First-principles data

| Crystal | Space group | Case | Functional | Remark | Result |
|---|---|---|---|---|---|
| wurtzite GaN | - | Si at the Ga position next to Fe at the Ga position (Si_Ga–Fe_Ga), charge +1, C1 symmetry, local vibrational mode: the 2nd highest of 7 | DFT-r2SCAN | may lie within the host's longitudinal optical band | fraction of the mode's kinetic energy on an N atom 1.78 Å from the defect's Si (larger fraction of 2 such atoms) 0.35; mode kinetic energy fraction on the defect Si 0.25; KE(N)/KE(mode) for N at 1.78 Å from defect Si (lower ratio of 2 such atoms) 0.18; angle of the mode eigenvector to the crystallographic c axis at the defect's silicon atom 85 ° |
| C | Fd-3m | Be on C's site next to interstitial H, charge -1, Cs symmetry, local vibrational mode: the 3rd highest of 3 | DFT-r2SCAN | - | mode kinetic energy fraction on the defect Be 0.41; fraction of the mode's kinetic energy on a C atom 1.58 Å from the defect's Be atom (larger fraction of 2 such atoms) 0.19; fraction of the mode's kinetic energy on a C atom 1.58 Å from the defect's Be atom (smaller fraction of 2 such atoms) 0.19; mode kinetic energy fraction on the defect H 0.06; angle between ⟨110⟩ and the displacement of the defect Be atom 1 ° |
| bixbyite In2O3 | Ia-3 | P on In's site, charge +2, C2 symmetry, local vibrational mode: the 3rd highest of 4 | DFT-r2SCAN | - | mode kinetic energy fraction on the defect P 0.39; fraction of the mode's kinetic energy on an O atom 1.59 Å from the defect's P (larger fraction of 2 such atoms) 0.29; KE(O)/KE(mode) for O at 1.59 Å from defect P (lower ratio of 2 such atoms) 0.28; angle between ⟨110⟩ and the displacement of the defect P atom 7 ° |
| ordered Hf0.5Zr0.5O2 | Pc | interstitial N atom (N_i), polar orthorhombic phase, Hf and Zr in alternate (001) planes, charge -1, at a 3-fold site of O, C1 symmetry, local vibrational mode: the only one, mainly a stretch of O-N | DFT-r2SCAN | - | mode kinetic energy fraction on the defect N 0.49; mode kinetic energy fraction on O at 1.47 Å from the defect's N 0.47 |